{"formula": "In4S3", "sg": "Pnnm", "case": "temperature: 300, bands: hse06, carriers: holes, doping: 19", "xc": "AMSET without the carriers' screening of phonons (r2SCAN's bands fitted to HSE06's, with spin-orbit coupling)", "thermoelectric power from AMSET for 10¹⁹ holes/cm³ at 300 K [uV/K]": 198, "peak thermoelectric power factor (PF) for holes calculated with AMSET at 300 K [μW/(cm K²)]": 4.0, "peak thermoelectric power factor (PF) for holes along the most favorable axis calculated with AMSET at 300 K [μW/(cm K²)]": 6.7, "best-to-worst-axis S²σ ratio at 300 K from AMSET, at the hole concentration that maximises the best-axis S²σ": 3.5, "p-type zT_max at 300 K for an assumed κ_lat": 0.10}